Simulation summary

| compound | symmetry | case | method | remark | result |
|---|---|---|---|---|---|
| otherwise clean Si(001)-2×1 | - | band of the Si-Si stretch of SiH2 bonded to two Si (mixed with the motion of the slab's own bonds; the lower in wavenumber of 2 such; one mode per cell) at the reacting site before the step SiH2* → Si* + H2(g) (bridging the two atoms of one dimer (Si and Si)), 2.4 nm² cell | rev-vdW-DF2 | - | mean length of the stretching bonds 2.337 Å |
| a-InGaZnO4 (cooling rate 3 K/ps) | - | O atom (neighbours Ga at 2.02 Å (which has 5 O), In at 2.12 Å (5 O), In at 2.18 Å (6 O), Zn at 2.20 Å (5 O)), pristine structure from quench run 3, 1 eV line broadening, absolute energy scale set by the measured peak of ZnO | r²SCAN with half a core hole | such values missed their lab check; a learned potential made the glass | onset of the O K-edge absorption (where the cross-section reaches 0.25 Mb) 531.54 eV; centroid of the O K-edge absorption (over 528 to 548 eV) 538.67 eV; peak energy of the O K-edge absorption (1st of 4 peaks) 533.8 eV; peak energy of the O K-edge absorption (2nd of 4 peaks) 536.0 eV; peak energy of the O K-edge absorption (3rd of 4 peaks) 537.3 eV; peak energy of the O K-edge absorption (4th of 4 peaks) 540.6 eV |
| CH3C adlayer on the Si-terminated NiSi2(111) surface | - | cell cross-section 1.15 nm^2 | optB88-vdW//rev-vdW-DF2 | not checked against measurements; lies above a mixture of thinner and denser layers in rev-vdW-DF2 | mean formation energy per adsorbate (1.7 per nm², against CH4(g) and H2(g)) 2.41 eV; mean formation energy per adsorbate (2.6 per nm², against CH4(g) and H2(g)) 2.35 eV |
| RhH(CO)2* + H* → Rh(CO)2* + H2* on RhAl(110) (Al/Rh termination) | - | - | rev-vdW-DF2 | this method missed its lab check | activation barrier from the separately adsorbed reactants 2.05 eV |
| alpha-quartz SiO2 | - | B(Si)–B(Si) pair, charge-state-specific ground-state geometry | HSE06 hybrid DFT | the supercell may bias an open shell's anisotropy; not checked against measurements | change in formation energy at a hydrostatic volume change of -1.5% (charge -1, Fermi level at the valence band top) -86 meV; change in formation energy at a hydrostatic volume change of +1.5% (charge -1, Fermi level at the valence band top) 80 meV; change in formation energy at -2% biaxial strain in the (001) plane (charge -1, Fermi level at the valence band top) -185 meV; change in formation energy at +2% biaxial strain in the (001) plane (charge -1, Fermi level at the valence band top) 154 meV; change in formation energy at -1% strain under uniaxial stress along [100] in the most favourable orientation (charge -1, Fermi level at the valence band top) -55 meV; change in formation energy at +1% strain under uniaxial stress along [100] in the most favourable orientation (charge -1, Fermi level at the valence band top) 18 meV |
| cleavage of one O atom from adsorbed CH3CCHC(CH2)O to form CH3CCHCCH2* and O* on the Sc/Si termination of ScSi(010) (axes chosen so that c < a < b) | - | - | harmonic transition-state theory on rev-vdW-DF2 | this method missed its lab check on barriers | log10 of the forward rate constant in s⁻¹ (200 °C) 4.0; log10 of the forward rate constant in s⁻¹ (300 °C) 5.5; log10 of the forward rate constant in s⁻¹ (400 °C) 6.7 |
| HfSiO4 | #141 | Na(i), at the chemical-potential limit giving the lowest formation energy, Δμ(Na) = -0.84 eV (elemental reference) | r²SCAN with HSE06 band edges | a lower state may be missing; not checked against measurements | formation energy with Fermi level at valence band top (charge +1) -1.30 eV; formation energy with Fermi level in mid gap 2.32 eV |
| hydroxylated monoclinic ZrO2(-111), with 4.5 bridging OH per nm² | - | reaction [C5H13O2Si]* + HfCl4 → Cl* + [C5H13O2Si]HfCl3* at a full inhibitor layer of trimethoxy(propyl)silane (bound by Si(nPr)(OMe)3 + H* → SiC5H13O2* + CH4O; 2.3 per nm²), 1.33 nm² cell, gas at 10 Pa | transition-state theory on rev-vdW-DF2//r²SCAN+rVV10 | not checked against measurements; from a constrained structure, not a true saddle; in the adsorbed product the ligand only bridges to the surface; other bonds change too; the constraint may raise the top; the product can fall back, so it assumes a further step that takes 1 s; with estimated vibrations | log10 of the net rate per site in s⁻¹, ignoring competing reactions (150 °C) -13.8; log10 of the net rate per site in s⁻¹, ignoring competing reactions (250 °C) -13.7; log10 of the net rate per site in s⁻¹, ignoring competing reactions (350 °C) -13.8 |
| clean CoSi2(111) surface with Si–Co–Si trilayer termination | - | surface Si atom (bonded to 3 Co and 2 Si, and to N of the adsorbate; level with the adsorbate-free surface's top heavy atom; one of 2 alike) beside reacted Sn(NMe2)4 (split into C6H18N3Sn (on Co and Si) and C2H6N (on Si)), surface concentration Γ = 0.91 nm⁻² | r²SCAN+rVV10 | other products may be lower | shortest bond length Si-Co 2.27 Å; longest bond length Si-Co 2.32 Å; shortest bond length Si-Si 2.55 Å; longest bond length Si-Si 2.62 Å; bond length Si-N (to the adsorbate) 1.90 Å |
| 4H-SiC | - | Al(Si), at the 2b position with 4 carbon neighbors averaging 1.89 Å away, atoms exchanged with the elements in their pure form | r²SCAN with HSE06 band edges | not checked against measurements | formation energy with Fermi level in mid gap 0.78 eV; most stable charge with Fermi level in mid gap -1 e |
| gas-phase reaction SnCl3(StBu) → SnCl3 + StBu | - | - | a collision-limit estimate on CCSD(T)//PBE0-D3(BJ) | not checked against measurements | log10 of an upper bound on the high-pressure rate constant in s⁻¹ (200 °C) -11.6; log10 of an upper bound on the high-pressure rate constant in s⁻¹ (300 °C) -6.1; log10 of an upper bound on the high-pressure rate constant in s⁻¹ (400 °C) -2.3 |
| stepped Ir(211) with one Ir atom at a depth of 2.2 Å replaced by F | - | - | rev-vdW-DF2 | this method missed its lab check on pure metals | substitution energy (F taken from gaseous HF minus ½ H2, Ir returned to solid Ir) 3.71 eV; segregation energy (from the like site 4.6 Å deep, negative if this site is favored) -0.68 eV |
| chlorine-on-oxygen substitutional defect in amorphous indium-gallium-zinc oxide (In:Ga:Zn molar ratio of 1:1:2) | - | at an O site originally bonded to In at 2.04 Å, Zn at 2.07 Å, Zn at 2.10 Å, In at 2.17 Å, Fermi level at the conduction band minimum, against ½Cl2 and ½O2 | r2SCAN meta-GGA | a learned potential made the glass; not checked against measurements; one site in one model; includes a lasting rearrangement of the glass | formation energy (charge +1) 0.50 eV |
| bare Ru(0001) versus amorphous SiO2 with 4.1 OH per nm² | - | initial uptake of bis(diethylamino)silane after the inhibitor aniline (100 Pa; a full layer wherever it stays), precursor at 10 Pa | transition-state theory on r²SCAN+rVV10 (no better than guessing on published processes) | this method missed its lab check on sticking probabilities; first steps on ideal surfaces, not a film's selectivity; one patch of a glass that a learned potential made; the reference surface relaxed to a lower form; the slab has a lower form; this approach missed its lab check on selectivity; uptake on Ru(0001) may be too high | log10 of the uptake rate on Ru(0001) over that on SiO2 (150 °C) 0.3; log10 of the uptake rate on Ru(0001) over that on SiO2 (250 °C) 1.5; log10 of the uptake rate on Ru(0001) over that on SiO2 (350 °C) 2.6 |
| Ge-terminated Si(001)-(2×1), clean apart from the reaction site, with Ge as the top atomic layer | - | reaction SiH2* → SiH* + H* (decomposition of an adsorbed fragment; the group's H moves to a surface Ge atom that is two bonds from its site) bridging the two atoms of one dimer (Ge and Ge), periodic surface cell, 2.36 nm² | r²SCAN+rVV10 | this method missed its lab check on barriers; the path was followed in a higher electronic state | activation barrier 1.31 eV; reverse barrier 0.82 eV |
| gas-phase silyl group transfer between MoF6 and SiH4 producing Mo(SiH3)F5 and HF | - | - | PW6B95-D3(BJ)//ωB97X-D3(BJ) | not checked against measurements | reaction enthalpy at 298 K 71.3 kJ/mol |